GGA-PBEsol gives MgAl2SnO6 (R3) a Debye temperature from elastic constants of 728.6 K.
GGA-PBEsol gives TiTaMo6 (Amm2) a Debye temperature from elastic constants of 401.3 K.
PET-MAD-S 1.6 (machine-learned potential) gives Al6P3As2Sb (Pmm2) a Debye temperature from elastic constants of 412.5 K.
GGA-PBEsol gives VFeCoSn (F-43m) a Debye temperature from elastic constants of 373.8 K.
r²SCAN predicts that Y4Al3N7 (R3m) has a Debye temperature from elastic constants of 617.1 K.
PET-OMAD-S (machine-learned potential) predicts that KRbNa2Cd2Te4 (C222) has a Debye temperature from elastic constants of 124.2 K.
GGA-PBEsol predicts that Mg5Se4Te (R3m) has a Debye temperature from elastic constants of 225.8 K.
GGA-PBEsol gives Ca4PbTe5 (I4/mmm) a Debye temperature from elastic constants of 226.9 K.
GGA-PBEsol gives iridium diboride (IrB2) (Pmmn) a Debye temperature from elastic constants of 458.7 K.
r²SCAN predicts that InGa4P2As3 (I-4m2) has a Debye temperature from elastic constants of 355.9 K.
GGA-PBEsol predicts that MgAl2GeO6 (R3) has a Debye temperature from elastic constants of 834.2 K.
GGA-PBEsol predicts that Rb2LiTeH (P4/mmm) has a Debye temperature from elastic constants of 167.2 K.
GGA-PBEsol gives Be2CuScTe4 (I-42m) a Debye temperature from elastic constants of 202.3 K.
HSE06 predicts that LaPdSn (P63/mmc) has a Debye temperature from elastic constants of 233.0 K.
GGA-PBEsol gives YAuAgAl (F-43m) a Debye temperature from elastic constants of 152.6 K.
GGA-PBEsol gives Pd3LiAg2O6 (P2/m) a Debye temperature from elastic constants of 252.8 K.
HSE06 gives Ru3Al5 (P2/m) a Debye temperature from elastic constants of 441.2 K.
GGA-PBEsol predicts that Pt5PdSi3 (Amm2) has a Debye temperature from elastic constants of 251.4 K.
GGA-PBEsol gives LiZnPO4 (I-4) a Debye temperature from elastic constants of 426.6 K.
GGA-PBEsol predicts that PdAs2 (C2/c) has a Debye temperature from elastic constants of 302.5 K.
GGA-PBEsol gives TiHf2O6 (P-31m) a Debye temperature from elastic constants of 551.4 K.
GGA-PBEsol gives Y2BiSbO8 (Cmmm) a Debye temperature from elastic constants of 453.4 K.
r²SCAN predicts that ordered Sc0.5In0.5N (I41/amd) has a Debye temperature from elastic constants of 622.6 K.
HSE06 gives LaPd2Al (R-3m) a Debye temperature from elastic constants of 241.8 K.
GGA-PBEsol gives CsLiHgS2 (I-4m2) a Debye temperature from elastic constants of 197.8 K.
HSE03 gives Ga4NP2Sb (P-4m2) a Debye temperature from elastic constants of 390.8 K.
HSE06 predicts that TaNi (P4/nmm) has a Debye temperature from elastic constants of 363.5 K.
GGA-PBEsol predicts that MgIn2GeO6 (R3) has a Debye temperature from elastic constants of 528.4 K.
GGA-PBEsol gives ZrGeC2 (P3m1) a Debye temperature from elastic constants of 433.2 K.
GGA-PBEsol gives CaLaRh2 (Fm-3m) a Debye temperature from elastic constants of 176.1 K.
GGA-PBEsol predicts that Na6OPo2 (P-3m1) has a Debye temperature from elastic constants of 207.0 K.
LDA gives Sn2SiGeO8 (I-4m2) a Debye temperature from elastic constants of 548.3 K.